Relaxed structures from a DFT study of an adlayer of CH on Ir(100)

They can include metastable forms and reference structures, such as a clean host or a free molecule. Learned potentials proposed many of the starting structures, and made any amorphous part.

A slab (C16H16Ir80), relaxed in rev-vdW-DF2 with the first 48 atoms held:
112
Lattice="10.9144 0 0 0 10.9144 0 0 0 25" pbc="T T F"
Ir 0 0 6
Ir 2.729 0 6
Ir 5.457 0 6
Ir 8.186 0 6
Ir 0 2.729 6
Ir 2.729 2.729 6
Ir 5.457 2.729 6
Ir 8.186 2.729 6
Ir 0 5.457 6
Ir 2.729 5.457 6
Ir 5.457 5.457 6
Ir 8.186 5.457 6
Ir 0 8.186 6
Ir 2.729 8.186 6
Ir 5.457 8.186 6
Ir 8.186 8.186 6
Ir 1.364 1.364 7.929
Ir 4.093 1.364 7.929
Ir 6.822 1.364 7.929
Ir 9.55 1.364 7.929
Ir 1.364 4.093 7.929
Ir 4.093 4.093 7.929
Ir 6.822 4.093 7.929
Ir 9.55 4.093 7.929
Ir 1.364 6.822 7.929
Ir 4.093 6.822 7.929
Ir 6.822 6.822 7.929
Ir 9.55 6.822 7.929
Ir 1.364 9.55 7.929
Ir 4.093 9.55 7.929
Ir 6.822 9.55 7.929
Ir 9.55 9.55 7.929
Ir 0 0 9.859
Ir 2.729 0 9.859
Ir 5.457 0 9.859
Ir 8.186 0 9.859
Ir 0 2.729 9.859
Ir 2.729 2.729 9.859
Ir 5.457 2.729 9.859
Ir 8.186 2.729 9.859
Ir 0 5.457 9.859
Ir 2.729 5.457 9.859
Ir 5.457 5.457 9.859
Ir 8.186 5.457 9.859
Ir 0 8.186 9.859
Ir 2.729 8.186 9.859
Ir 5.457 8.186 9.859
Ir 8.186 8.186 9.859
Ir 1.366 1.364 11.755
Ir 4.095 1.364 11.755
Ir 6.823 1.364 11.755
Ir 9.552 1.364 11.755
Ir 1.362 4.093 11.779
Ir 4.091 4.093 11.779
Ir 6.819 4.093 11.779
Ir 9.548 4.093 11.779
Ir 1.366 6.822 11.755
Ir 4.095 6.822 11.755
Ir 6.823 6.822 11.755
Ir 9.552 6.822 11.755
Ir 1.362 9.55 11.779
Ir 4.091 9.55 11.779
Ir 6.819 9.55 11.779
Ir 9.548 9.55 11.779
Ir 2.71 0.04 13.842
Ir 5.439 0.04 13.842
Ir 8.167 0.04 13.842
Ir 10.896 0.04 13.842
Ir 2.71 2.688 13.842
Ir 5.439 2.688 13.842
Ir 8.167 2.688 13.842
Ir 10.896 2.688 13.842
Ir 2.71 5.498 13.842
Ir 5.439 5.498 13.842
Ir 8.167 5.498 13.842
Ir 10.896 5.498 13.842
Ir 2.71 8.145 13.842
Ir 5.439 8.145 13.842
Ir 8.167 8.145 13.842
Ir 10.896 8.146 13.842
C 1.355 1.364 14.834
C 4.084 1.364 14.834
C 6.813 1.364 14.834
C 9.541 1.364 14.834
C 1.355 6.822 14.834
C 4.084 6.822 14.834
C 6.813 6.821 14.834
C 9.541 6.822 14.834
C 2.628 4.093 15.168
C 5.357 4.093 15.168
C 8.086 4.093 15.168
C 10.814 4.093 15.168
C 2.628 9.55 15.168
C 5.356 9.55 15.168
C 8.084 9.55 15.168
C 10.813 9.55 15.168
H 1.351 1.364 15.933
H 4.079 1.364 15.933
H 6.808 1.364 15.933
H 9.537 1.364 15.933
H 1.351 6.821 15.933
H 4.079 6.821 15.933
H 6.808 6.821 15.933
H 9.537 6.821 15.933
H 2.453 4.093 16.258
H 5.182 4.093 16.259
H 7.912 4.093 16.259
H 10.64 4.093 16.259
H 2.451 9.55 16.258
H 5.18 9.55 16.258
H 7.907 9.55 16.258
H 10.637 9.55 16.258

A slab (C16H16Ir80), relaxed in rev-vdW-DF2 with the first 48 atoms held:
112
Lattice="10.9144 0 0 0 10.9144 0 0 0 25" pbc="T T F"
Ir 0 0 6
Ir 2.729 0 6
Ir 5.457 0 6
Ir 8.186 0 6
Ir 0 2.729 6
Ir 2.729 2.729 6
Ir 5.457 2.729 6
Ir 8.186 2.729 6
Ir 0 5.457 6
Ir 2.729 5.457 6
Ir 5.457 5.457 6
Ir 8.186 5.457 6
Ir 0 8.186 6
Ir 2.729 8.186 6
Ir 5.457 8.186 6
Ir 8.186 8.186 6
Ir 1.364 1.364 7.929
Ir 4.093 1.364 7.929
Ir 6.822 1.364 7.929
Ir 9.55 1.364 7.929
Ir 1.364 4.093 7.929
Ir 4.093 4.093 7.929
Ir 6.822 4.093 7.929
Ir 9.55 4.093 7.929
Ir 1.364 6.822 7.929
Ir 4.093 6.822 7.929
Ir 6.822 6.822 7.929
Ir 9.55 6.822 7.929
Ir 1.364 9.55 7.929
Ir 4.093 9.55 7.929
Ir 6.822 9.55 7.929
Ir 9.55 9.55 7.929
Ir 0 0 9.859
Ir 2.729 0 9.859
Ir 5.457 0 9.859
Ir 8.186 0 9.859
Ir 0 2.729 9.859
Ir 2.729 2.729 9.859
Ir 5.457 2.729 9.859
Ir 8.186 2.729 9.859
Ir 0 5.457 9.859
Ir 2.729 5.457 9.859
Ir 5.457 5.457 9.859
Ir 8.186 5.457 9.859
Ir 0 8.186 9.859
Ir 2.729 8.186 9.859
Ir 5.457 8.186 9.859
Ir 8.186 8.186 9.859
Ir 1.364 1.363 11.757
Ir 4.097 1.364 11.754
Ir 6.822 1.363 11.783
Ir 9.546 1.364 11.754
Ir 1.364 4.092 11.757
Ir 4.097 4.093 11.754
Ir 6.822 4.092 11.784
Ir 9.546 4.093 11.754
Ir 1.364 6.82 11.757
Ir 4.097 6.821 11.754
Ir 6.822 6.821 11.784
Ir 9.546 6.821 11.754
Ir 1.364 9.549 11.757
Ir 4.097 9.55 11.754
Ir 6.822 9.549 11.784
Ir 9.546 9.55 11.754
Ir 5.386 2.717 13.847
Ir 8.257 2.717 13.847
Ir 5.386 5.446 13.847
Ir 8.257 5.446 13.847
Ir 5.386 8.174 13.847
Ir 8.257 8.174 13.847
Ir 5.386 10.903 13.847
Ir 8.257 10.903 13.847
Ir 0.019 2.727 13.877
Ir 2.709 2.727 13.878
Ir 0.019 5.456 13.878
Ir 2.709 5.456 13.878
Ir 0.02 8.184 13.878
Ir 2.709 8.184 13.878
Ir 0.02 10.913 13.878
Ir 2.709 10.913 13.878
C 4.137 1.358 14.85
C 9.506 1.358 14.85
C 4.137 4.087 14.85
C 9.506 4.087 14.85
C 4.137 6.816 14.85
C 9.506 6.815 14.85
C 4.137 9.544 14.85
C 9.506 9.544 14.85
C 1.364 1.363 14.861
C 1.364 4.091 14.861
C 1.364 6.82 14.861
C 1.364 9.549 14.861
C 6.822 2.665 15.147
C 6.822 5.394 15.147
C 6.822 8.122 15.147
C 6.822 10.852 15.147
H 4.089 1.358 15.948
H 9.555 1.358 15.948
H 4.088 4.086 15.948
H 9.555 4.086 15.949
H 4.088 6.815 15.948
H 9.555 6.815 15.948
H 4.089 9.544 15.949
H 9.555 9.544 15.948
H 1.364 1.362 15.961
H 1.364 4.091 15.961
H 1.364 6.82 15.961
H 1.364 9.548 15.961
H 6.822 2.545 16.245
H 6.822 5.274 16.245
H 6.822 8.002 16.245
H 6.822 10.732 16.245

A slab (C17H17Ir80), relaxed in rev-vdW-DF2 with the first 48 atoms held:
114
Lattice="10.9144 0 0 0 10.9144 0 0 0 25" pbc="T T F"
Ir 0 0 6
Ir 2.729 0 6
Ir 5.457 0 6
Ir 8.186 0 6
Ir 0 2.729 6
Ir 2.729 2.729 6
Ir 5.457 2.729 6
Ir 8.186 2.729 6
Ir 0 5.457 6
Ir 2.729 5.457 6
Ir 5.457 5.457 6
Ir 8.186 5.457 6
Ir 0 8.186 6
Ir 2.729 8.186 6
Ir 5.457 8.186 6
Ir 8.186 8.186 6
Ir 1.364 1.364 7.929
Ir 4.093 1.364 7.929
Ir 6.822 1.364 7.929
Ir 9.55 1.364 7.929
Ir 1.364 4.093 7.929
Ir 4.093 4.093 7.929
Ir 6.822 4.093 7.929
Ir 9.55 4.093 7.929
Ir 1.364 6.822 7.929
Ir 4.093 6.822 7.929
Ir 6.822 6.822 7.929
Ir 9.55 6.822 7.929
Ir 1.364 9.55 7.929
Ir 4.093 9.55 7.929
Ir 6.822 9.55 7.929
Ir 9.55 9.55 7.929
Ir 0 0 9.859
Ir 2.729 0 9.859
Ir 5.457 0 9.859
Ir 8.186 0 9.859
Ir 0 2.729 9.859
Ir 2.729 2.729 9.859
Ir 5.457 2.729 9.859
Ir 8.186 2.729 9.859
Ir 0 5.457 9.859
Ir 2.729 5.457 9.859
Ir 5.457 5.457 9.859
Ir 8.186 5.457 9.859
Ir 0 8.186 9.859
Ir 2.729 8.186 9.859
Ir 5.457 8.186 9.859
Ir 8.186 8.186 9.859
Ir 4.079 1.368 11.748
Ir 1.381 6.828 11.744
Ir 4.094 6.82 11.738
Ir 9.535 6.819 11.749
Ir 4.099 9.545 11.736
Ir 1.363 9.567 11.75
Ir 9.542 9.559 11.745
Ir 1.346 1.392 11.776
Ir 6.831 1.371 11.787
Ir 9.56 1.378 11.756
Ir 1.343 4.079 11.8
Ir 4.078 4.088 11.753
Ir 6.836 4.082 11.782
Ir 9.565 4.077 11.789
Ir 6.822 6.816 11.77
Ir 6.813 9.544 11.762
Ir 0.022 5.657 13.691
Ir 5.355 2.696 13.814
Ir 5.392 5.467 13.807
Ir 5.377 8.179 13.83
Ir 8.249 8.167 13.833
Ir 0.013 8.295 13.839
Ir 2.701 10.895 13.839
Ir 5.373 10.901 13.821
Ir 8.249 10.875 13.811
Ir 0.013 0.099 13.854
Ir 2.603 2.699 13.947
Ir 8.395 2.663 13.892
Ir 2.702 5.433 13.922
Ir 8.267 5.445 13.867
Ir 2.705 8.178 13.87
C 4.118 1.368 14.838
C 4.248 4.095 14.815
C 1.356 6.824 14.819
C 4.126 6.813 14.842
C 9.524 6.804 14.811
C 4.128 9.543 14.834
C 9.49 9.523 14.834
C 1.361 9.562 14.844
C 9.463 1.215 14.883
C 1.405 1.256 14.879
C 6.827 2.563 15.044
Ir 10.913 3.397 15.037
C 6.793 5.571 15.118
C 6.812 8.146 15.141
C 6.811 10.856 15.12
C 9.004 4.089 15.21
C 1.859 4.109 15.274
H 4.084 1.33 15.938
H 4.183 4.097 15.912
H 1.287 6.841 15.915
H 4.115 6.819 15.942
H 9.62 6.826 15.906
H 1.356 9.592 15.944
H 4.079 9.554 15.932
H 9.544 9.562 15.932
H 9.473 1.147 15.978
H 1.446 1.162 15.973
H 6.816 2.478 16.149
H 8.605 4.168 16.231
H 6.781 5.577 16.221
H 6.811 8.138 16.245
H 6.82 10.765 16.22
H 2.239 4.221 16.303
C 0.01 3.112 16.815
H 0.175 3.829 17.658
